Calculated properties

DFT-r2SCAN gives interstitial O in amorphous In-Ga oxide (In:Ga = 2:1) (charge -1, with O bonded to Ga at 1.94 Å, In at 2.36 Å, In at 2.45 Å) (remark: a learned potential made the glass) a net Bader charge of that oxygen atom of -0.92 e.